Calculated properties

DFT-PBEsol predicts that V₂BiNaO₇ (C2) has an avg. NN distance at the Na site (4 neighbors) of 2.411 Å. DFT-PBE predicts that ordered NaTa₀.₅Nb₀.₅O₃ (C2) has an avg. NN distance at the Na site (4 neighbors) of 2.355 Å.